r2SCAN run on LaIr3P [I4mm, tetragonal] finished: La 5d PDOS per atom integrated over occupied states = 2.2, band center ε_5d − EF of occupied La states = -2.98 eV, La 4f PDOS per atom integrated over occupied states = 0.3, band center ε_4f − EF of occupied La states = -1.71 eV, Ir 5d PDOS per atom integrated over occupied states = 7.9, band center ε_5d − EF of occupied Ir states = -2.78 eV
r2SCAN run on ZrNiSiP [P4/nmm, tetragonal] finished: Zr 4d projected DOS at the Fermi level (states/eV per Zr atom) = 0.54, Ni 3d projected DOS at the Fermi level (states/eV per Ni atom) = 1.50, Si 3p projected DOS at the Fermi level (states/eV per Si atom) = 0.15, P 3p projected DOS at the Fermi level (states/eV per P atom) = 0.40
r2SCAN run on La4Ni3Ge [Pmm2, orthorhombic] finished: computed bandgap energy = 0.00 eV
r²SCAN+rVV10 run on CsCuCrTe2Se [P21/m, monoclinic] finished: ΔEf = -0.68 eV atom⁻¹